SevenNet-l3i5 (machine-learned potential) gives CuSc2O (space group R3m) (remark: doubtful: it relaxed to a cell whose proportions differ from the given one's by over 8%) a lowest optical phonon at the zone centre (negative if imaginary) of 129.7 cm⁻¹.

PBEsol gives ScV2N2 (space group Immm) a lowest optical phonon at the zone centre (negative if imaginary) of 225.3 cm⁻¹, an electron-phonon coupling constant λ of 0.378 and an electrons' mean free path at 300 K of 6.675 nm.